{"compound": "gas-phase reaction Zr(iPr)(OMe)3 → ZrH(OMe)3 + propene", "method": "ωB97M(2)//PBE0-D3(BJ)", "remark": "not checked against measurements", "enthalpy of reaction at 298 K [kJ mol⁻¹]": 100.3}